Crystal & Space group & Theory & Result \\
\hline
Cd1 Hg1 Mg2 Se4 & P3, #143 & r²SCAN & volume 27.7 Å³ per atom \\
In1 Lu1 S3 & Cmc2$_1$, #36 & PET-OMAD-S+D3(BJ) (machine-learned potential) & bulk modulus 36 GPa \\